First-principles data

hybrid DFT (HSE06) run on cubic yttrium oxide (space group Ia-3) (remark: doubtful: it includes the strain energy of another functional's geometry) finished: formation enthalpy = -3.74 eV/atom [measured: formation enthalpy = -1905.3 kJ/mol (298 K)]
AM05 run on orthorhombic BiAg3Au4 (space group Pmma), neutral gold-on-silver antisite (site 1 of 3), 32-atom supercell, referenced to the pure elements (remark: doubtful: it includes the strain energy of another functional's geometry) finished: energy of formation = 0.05 eV
DFT (r2SCAN) run on Heusler AlCu2Ti, chromium substitutional on titanium, site fraction 1/8 finished: a-axis lattice constant = 5.977 Å, average distance from the dopant site to its 8 nearest neighbors = 2.609 Å, volumetric strain based on volume per atom = -0.161 %
DFT (r2SCAN) run on antimony telluride, lead substitutional on antimony in a sheet, dopant: Pb, 25% finished: vacuum work function = 5.21 eV
DFT (LDA) run on WPtNi2 (space group I-4m2) (remark: doubtful: it includes the strain energy of another functional's geometry) finished: formation enthalpy = -0.22 eV/atom
HLE17 run on Ga4Ta2Sc, film with its surfaces parallel to the (101) planes, roughly 13 angstroms thick, using the ordered phase's crystallographic axes, outermost gallium atoms replaced by indium finished: density of states N(E) averaged over approximately EF ± 0.2 eV = 0.742 states/eV per atom
DFT (r2SCAN) run on Ti2Au2Al3Ga (space group Fmmm) finished: formation enthalpy = -0.52 eV/atom
DFT-PBEsol run on Y2HfP3 (space group P-3m1), neutral He interstitial, 24-atom cell, from the pure elements finished: energy of formation = 2.25 eV
DFT (r2SCAN) run on hexagonal Al3RhSc3Si2 (space group P-62m), tin substitutional on aluminum, site fraction 1/9 finished: a-axis lattice constant = 6.649 Å, cell length c = 4.058 Å, average distance from the dopant site to its 12 nearest neighbors = 2.930 Å, volumetric strain based on volume per atom = 1.479 %
r2SCAN+D3(BJ) run on rhombohedral Al2ZnPdSc4 (space group R-3m), neutral zinc-on-scandium antisite (next to 4 Al, 1 Pd and 3 Zn), 32-atom supercell, referenced to the pure elements finished: energy of formation = 0.96 eV
DFT (r2SCAN) run on trigonal Sn2GeSe3 (space group P3m1), (11-20)-oriented surface, 8.2 Å thick film finished: surface energy σ = 0.18 J m-2
DFT (r2SCAN) run on hexagonal Zn6TaTi2 (space group P6/mmm), (10-10)-oriented surface, 6.3 Å thick film finished: surface energy σ = 1.79 J m-2
DFT (LDA) run on monoclinic Sn2Ni4Sr4Si5Ge (space group Cm) finished: calculated band-gap energy = 0.00 eV
DFT (r2SCAN) run on Hf5Zr3C8 (space group P3m1) finished: density of states N(E) averaged over approximately EF ± 0.4 eV = 0.185 states/eV per atom
MACE-MPA-0 (machine-learned potential) run on monoclinic PtLaGe3 (space group P2/m) finished: average volume per atom = 21.3 Å^3/atom
r2SCAN+D3(BJ) run on tetragonal SnHgCs2Te4 (space group I-42m), (100)-oriented surface, 13.5 Å thick film finished: CBM depth below vacuum = 3.98 eV
DFT (r2SCAN) run on antiferrodistortive strontium titanate, cerium substitutional on titanium, site fraction 1/8 finished: substitution energy E_sub = 1.66 eV
hybrid DFT (HSE06) run on cinnabar-type mercury selenide, germanium substitutional on mercury, site fraction 1/12 (remark: doubtful: it includes the strain energy of another functional's geometry) finished: substitution energy E_sub = 0.72 eV
WC run on tetragonal YLiS2 (space group I41/amd), (001)-oriented surface, 11.0 Å thick film (remark: doubtful: it includes the strain energy of another functional's geometry) finished: surface energy σ = 0.61 J m-2
optB88-vdW run on trigonal HgCd3Se3Te (space group P3m1) finished: calculated energy gap between occupied and unoccupied states = 0.000 eV
N12 run on cubic GaNiPtRh (space group F-43m) (remark: doubtful: it includes the strain energy of another functional's geometry) finished: formation enthalpy = -0.46 eV/atom
PBEsol+DMFT run on Ti5Sb3 (space group P63/mcm), Sc substituting for Ti (8-fold site), 1 in 20 finished: largest lasting magnetic moment of any d shell in the paramagnetic regime = 0.417 μB, largest unscreened (instantaneous) d-shell local moment = 1.726 μB
WC run on SrCaAg (space group I4mm) finished: density of states N(E) averaged over approximately EF ± 0.2 eV = 0.890 states/eV per atom, ⟨vF⟩ = 4.100 10⁵ m/s
HISS run on trigonal BiSnAuNi (space group P3m1) finished: calculated band-gap energy = 0.00 eV
r2SCAN+D3(BJ)-ATM run on trigonal Ga3PdPt2Mg3 (space group P31m), neutral platinum-site vacancy, 27-atom supercell, referenced to the pure elements finished: energy of formation = 2.28 eV
DFT-PBEsol run on orthorhombic ordered InP0.5Sb0.5 (space group Ima2), (010)-oriented surface, 11.0 Å thick film finished: ionization potential = 4.63 eV
HSEsol run on rhombohedral TlO3Cl (space group R3m), (11-20)-oriented surface, 11.9 Å thick film finished: calculated minimum direct band gap = 5.593 eV
DFT (r2SCAN) run on monoclinic PdCaSi (space group P21/c), platinum substitutional on palladium, site fraction 1/8 finished: a-axis lattice constant = 5.904 Å, b = 5.778 Å, cell length c = 7.745 Å, average distance from the dopant site to its 3 nearest neighbors = 2.405 Å, volumetric strain based on volume per atom = 0.157 %
rVV10 run on L12 AgPd3, (111)-oriented surface, 11.3 Å thick film finished: calculated band-gap energy = 0.00 eV
DFT (r2SCAN) run on full-Heusler AuBa2Sb, (110)-oriented surface, 14.3 Å thick film finished: calculated band-gap energy = 0.73 eV
WC run on Fe5Al8 (space group I-43m) finished: density of states N(E) averaged over approximately EF ± 0.4 eV = 0.540 states/eV per atom, spin polarization ratio near the Fermi energy = -50.97 %, maximum local spin moment = 1.793 μB
hybrid DFT (HSE06) run on Zn2Ni6Ge, film with its surfaces parallel to the (10-10) planes, with a thickness of about 12 Å, orientation given in the ordered crystal's own axes finished: calculated band-gap energy = 0.00 eV